Q: What does r2SCAN give for Ba<sub>5</sub>Mo<sub>2</sub>N<sub>7</sub> [P-1, no. 2]?
A: The distance to the next valence band is 1.04 eV.

Task: estimate the r2SCAN result for V<sub>3</sub>Mo<sub>3</sub>Ru [P2<sub>1</sub>/m, no. 11].
Answer: absorption of a small sphere in water (400 to 700 nm) 8.8 μm²/μm³ and absorption of a small sphere in water (700 to 1350 nm) 3.3 μm²/μm³

Task: estimate the r2SCAN result for TiV<sub>3</sub>Zn<sub>2</sub>C<sub>2</sub> [P3m1, no. 156].
Answer: bulk modulus 161 GPa

Task: estimate the r2SCAN result for Zr<sub>2</sub>Cu [C2/m, no. 12].
Answer: states at the Fermi level 0.93 per eV per atom

Q: What does HSE06 give for ReSbO<sub>6</sub> [P2<sub>1</sub>/m, no. 11]?
A: The theoretical least direct gap is 3.03 eV, the theoretical band gap with spin-orbit coupling is 2.89 eV and the theoretical least direct gap with spin-orbit coupling is 2.96 eV.

Task: estimate the r2SCAN shifted to the HSE06 gap result for Cu<sub>2</sub>U<sub>3</sub>S<sub>7</sub> [P6<sub>3</sub>, no. 173].
Answer: theoretical onset above band gap 0.09 eV, onset of direct absorption at 10 per μm 1.53 eV, direct absorption at 589 nm 21 per μm and efficiency of an ideal solar cell 0.5 μm thick by direct absorption 30.5 %

Q: What does r2SCAN+rVV10 give for Rb<sub>2</sub>OsBr<sub>4</sub>Cl<sub>2</sub> [C2/m, no. 12]?
A: The electron effective mass is 13.00 m_e.

Task: estimate the r2SCAN result for Ca3AgAu2 [P4/mmm].
Answer: resistivity times mean free path along worst axis 10.4 ×10⁻¹⁶ Ω m²

Q: What does r2SCAN give for CaY<sub>2</sub>Mg<sub>5</sub> [I4/mmm, no. 139]?
A: The states at the Fermi level per eV per atom of its element (Ca 3d) is 1.02 and the states at the Fermi level per eV per atom of its element (Y 4d) is 1.16.

Q: What does r2SCAN give for CsOsRhP<sub>2</sub> [I-4m2, no. 119]?
A: The interband ε2 (3 eV) is 11 and the interband ε2 (5 eV) is 5.0.

Q: What does r2SCAN give for lanthanum tungsten nitride [P4/mbm, no. 127]?
A: The volume is 12.7 Å³/atom.

Task: estimate the r2SCAN result for Sc2ZrAl6 [P6/mmm].
Answer: interband ε2 (3 eV) 23 and interband ε2 (5 eV) 11